First-principles data

formula, symmetry, case, method, work function φ [eV]
Ce2Pd2Pb, P4/mbm, "(100) surface, 3.9 Å film", r²SCAN+SOC, 3.23